Calculations on the (11-20) surface of Ga3AlAs3Sb in P3m1 (8.3 Å film) with PBE+D4 yield a conduction band minimum below the vacuum level of 3.8 eV.
With MACE-MPA-0 (machine-learned potential), we obtain for CaGa2Si2 in I4/mmm (remark: doubtful: the cell and its end members may not have kept one structure) a CaGa4–CaSi4 mixing energy (C2/m endmembers as reference) of 68.65 meV per atom.
With RPBE, we obtain for Si2WGeO8 in I-42m (remark: doubtful: it includes the strain energy of another functional's geometry) a SiGeO4–SiWO4 mixing energy (P-4m2 endmembers as reference) of -19.13 meV per atom.
With r2SCAN meta-GGA, we obtain for CsCl-type CsBr in Pm-3m a static ε_r of 7. When it is measured, the static permittivity is 6.66 (290 K).
Calculations on CoPtGeSi in Pmc2_1 with PET-OMat-S (machine-learned potential) yield an average volume per atom of 14 Å³ per atom.
Calculations on theta-Al2Cu with DFT (PBE) yield an E_form of -0.2 eV atom⁻¹. Measurements on it find a formation enthalpy of -9.75 kcal/mol (298 K).
With WC, we obtain for F_O in CuO in P4_2/mmc (1 in 16) (remark: doubtful: it includes the strain energy of another functional's geometry) a substitution energy E_sub of -0.5 eV.
With DFT (PBEsol), we obtain for AgMg2GaS4 in Pmn21 an average volume per atom of 22 Å³ per atom.
With AM05, we obtain for the (010) surface of Fe5Ni in Cmmm (7.8 Å film) (remark: doubtful: it includes the strain energy of another functional's geometry) an E_surf of 3.0 J/m².
Calculations on Ir2PdNiGe4 in Pm with MACE-MPA-0 (machine-learned potential) yield a G_VRH of 56.46 GPa, a VRH Young's modulus of 150.2 GPa, a highest Gamma-point phonon wavenumber of the calculated cell of 243.7 cm^-1, a ν_H of 0.330, a longitudinal wave velocity of the polycrystalline aggregate of 4.446 km/s and a polycrystalline shear wave velocity of 2.240 km/s.
With DFT (PBE), we obtain for a sheet of WMoS3Se in Cm (2 layers) an electron effective mass m* of 0.41 m_e.
With DFT (PBEsol), we obtain for InGa2Al3P6 in Cm a mass density of 3.417 g/cm^3, a mean nearest-neighbour (NN) spacing of 2.370 Å, an a of 14.52 Å, a cell length b of 3.900 Å, a c-axis lattice parameter of 9.292 Å and an interaxial angle β in the conventional cell of 105.8 degrees.